Calculated properties

perovskite VSrO₃, -1% (110) biaxial strain
functional: LDA
remark: doubtful
spin polarization near the Fermi level: 7.30 %
max. atomic spin moment m_s: 0.197 Bohr magnetons

hexagonal Ba [P6₃/mmc]
functional: PBE
min. optical phonon freq. at Γ (imag. as negative): 22.20 1/cm

cubic WS₃ [Pm-3m], +2.4% (111) biaxial strain
functional: TPSS
computed band gap: 0.00 eV

monoclinic ZnMnS₂ [Cm]
functional: PBEsol
remark: doubtful
electron band mass: 1.18 m_0

orthorhombic ordered Sn₀.₂₅Si₀.₇₅O₂ [Immm], -2% (001) biaxial strain
functional: SevenNet-l3i5 (machine-learned potential)
energy relative to the unstrained structure: 17.53 meV/atom
average in-plane stress (tensile positive): -16.03 GPa

C15 TaCo2 [Fd-3m], on the lattice of ZrCo2
functional: revTPSS
DOS within ~0.2 eV of E_F: 1.385 states/eV per atom
spin polarization near the Fermi level: -29.73 %
max. atomic spin moment m_s: 0.458 Bohr magnetons

L12 FePd₃, -2.4% (001) biaxial strain
functional: PBE
total magnetic moment per atom: 1.06 μB/atom
experimental value: unstrained FePd3 (Cu3Au type, Pm-3m): saturation moment per atom = 1.06 μB (300 K)

Sb4S3SeTe2, sheet, +2% uniaxial strain along a shortest lattice vector
functional: PET-OMat-S (machine-learned potential)
remark: without LO-TO splitting
highest-frequency Γ mode without LO–TO splitting: 243 1/cm

rock salt TiC [Fm-3m]
functional: MEAM (force field)
remark: without LO-TO splitting
highest-frequency Γ mode without LO–TO splitting: 695 1/cm

cubic Ni₃Nb [Pm-3m], under 7.5 GPa pressure
functional: PET-OMat-S (machine-learned potential)
G_H: 59.53 GPa
E_Hill: 164.4 GPa
stiffness matrix element C11: 292.1 GPa
stiffness matrix element C12: 197.6 GPa
stiffness matrix element C44: 69.51 GPa
ν (Hill average): 0.380

Cs3SbAsBr9 [P3m1]
functional: TPSS
E_f: -1.24 eV per atom

TaW3S8 [Imm2]
functional: LDA
remark: doubtful
DOS within ~0.4 eV of E_F: 0.216 states/eV per atom

orthorhombic NiPdCoMn [Pmmm], -1% (100) biaxial strain
functional: PBE
computed band gap: 0.00 eV

tetragonal Pd₂SrSb₂ [I4/mmm], under 8 GPa pressure
functional: MACE-MPA-0 (machine-learned potential)
cell volume per atom: 22.0 Å³/atom

VS₂, sheet
functional: PBE
lattice constant a: 3.185 Å
nearest-neighbor distance averaged over all atoms: 2.371 Å
geometric thickness (center to center of the outermost atoms): 2.992 Å
shortest V–neighbor distance in the first coordination shell: 2.371 Å
d_max from V to its first coordination shell: 2.371 Å

orthorhombic TiW₂ZrSi₄ [Pmm2]
functional: LDA
cell volume per atom: 15.2 Å³/atom